DFT results

DFT (r2SCAN) run on Si• with Ge, O and Si back bonds near the interface of HfO2/SiO2 on Si0.5Ge0.5(001) coherently strained to Si, 0.7 Å into the Si0.5Ge0.5 from interface 1, the upper (001) face of Si0.5Ge0.5 against SiO2, total charge 0, reaction: Si• + NH3 → Si-NH2 + H (remark: one path at one site in one model; the released atom ends up bonded, not free; not checked against measurements) finished: E_IS relative to neutral DB + NH3(g) = -1.89 eV, transition-state energy, E_TS, with the bare neutral dangling bond and NH3 in the gas phase as the energy zero = 0.92 eV, E_FS − E(DB⁰) − E(NH3, gas) = -0.64 eV